First-principles data

According to optB88-vdW on rev-vdW-DF2 geometries, an ordered monolayer of the silanetriol C6H8O3Si (O-H* + R-Si(OH)3 → O-Si(OH)2R* + H2O, R = phenyl) on α-cristobalite SiO2(101) with 4.9 single silanols per nm² (2.45 molecules per nm², 1 per cell) (remark: not checked against measurements; the silanes aren't cross-linked) has a reaction energy per molecule relative to the uncoated surface and gas-phase molecules (negative = favorable) of -1.32 eV.
At the rev-vdW-DF2 level, an ordered monolayer of the thiol C6H6S (R-SH → RS* + ½ H2, R = phenyl) on bare Pt(111) substrate (Γ = 4.28 molecules nm⁻², 2/cell) (remark: not checked against measurements) shows a reaction energy per molecule relative to the uncoated surface and gas-phase molecules (negative = favorable) of -1.64 eV, a SAM formation energy per area vs the unfunctionalized surface and gas-phase precursor (favorable when negative) of -7.0 eV/nm² and a Φ_bare of 5.99 eV.
According to BEEF-vdW on rev-vdW-DF2 geometries, an ordered monolayer of the phosphonic acid C4H11O3P (R-PO(OH)2 → RPO3H* + ½ H2, R = butyl) on bare TiN(100) (3.74 molecules per nm², 1 per cell) (remark: not checked against measurements) has a reaction energy per molecule relative to the uncoated surface and gas-phase molecules (negative = favorable) of -2.78 eV and a Φ_bare of 3.15 eV.
At the rev-vdW-DF2 level, an ordered monolayer of the silanetriol C8H20O3Si (O-H* + R-Si(OH)3 → O-Si(OH)2R* + H2O, R = octyl) on 4H-SiC(0001), with one OH on each top Si atom (Γ = 4.07 molecules nm⁻², 1/cell) (remark: not checked against measurements; on the hexagonally stacked one of this polytype's two terraces; the silanes aren't cross-linked) shows a reaction energy per molecule relative to the uncoated surface and gas-phase molecules (negative = favorable) of -0.96 eV and a SAM formation energy per area vs the unfunctionalized surface and gas-phase precursor (favorable when negative) of -3.9 eV/nm².